DFT results

clean monoclinic HfO₂(1̄11) surface, surface Hf atom (bonded to 6 O, and to S of the adsorbate; 1.1 Å below the adsorbate-free surface's top heavy atom) beside intact adsorbed BuSH, coverage 0.76 per nm² | r2SCAN ΔSCF on r2SCAN+rVV10 geometries (remark: its lab check passed, but had no case like this; its calibration, in a metal, may not carry over; less sure for a transition metal in a compound) | core-level Hf 4f7/2 binding energy (from the vacuum level of the adsorbate-free surface, calibrated to one measured line): 21.72 eV